First-principles data

With MACE-MPA-0 (machine-learned potential), we obtain for hexagonal-diamond Ge in P63/mmc a lowest q = 0 optical phonon frequency ν_opt (minus sign if imaginary) of 75.73 cm^-1.

With GGA-PBE, we obtain for HfTiNi₂Sn₂ in Pmn2₁ (biaxially strained by +1.5% in the (100) plane) a lowest q = 0 optical phonon frequency ν_opt (minus sign if imaginary) of 77.65 cm^-1.